magnesium manganese oxide MgMn2O3 [C2/m] by WC -> maximum local spin moment 4.371 μB
vanadium tantalum oxide VTaO4 [I4_1md] by optB86b-vdW -> electronic density of states near the Fermi level (within about 0.4 eV) 0.389 states/eV per atom, near-EF spin polarization 99.03 %, maximum local spin moment 1.783 μB